When Au3SSe5Y3 in R3, No. 146 is calculated with HSE06 (remark: doubtful: it includes the strain energy of another functional's geometry), the ΔH_mix relative to AuYS2 (P3m1) and AuYSe2 (P3m1) is -18.21 meV/atom.